Computed values

[r2SCAN] Ba2PdPt3In4 (P-4m2): abs. cross section per particle volume (small sphere in water, 400–700 nm) = 28 μm²/μm³, abs. cross section per particle volume (small sphere in water, 700–1350 nm) = 5.6 μm²/μm³
[r2SCAN] 1H-CaAlSi (P6̄m2, #187): abs. cross section per particle volume (small sphere in water, 400–700 nm) = 14 μm²/μm³, abs. cross section per particle volume (small sphere in water, 700–1350 nm) = 11 μm²/μm³